{"formula": "α-cristobalite SiO2(101) with 4.9 single silanols per nm²", "case": "band of the O-H stretch of hydrogen-bonded OH bonded to Hf and Si (one mode per cell) at the reacting site before the step O-HfBr3* + H2S → O-HfBr2(SH)* + HBr (earlier: HfBr4 binds at O-H and loses Br as HBr), 1.6 nm² cell", "xc": "DFT (PBEsol)", "remark": "such values missed their lab check in r2SCAN+rVV10", "harmonic wavenumber [1/cm]": 3237}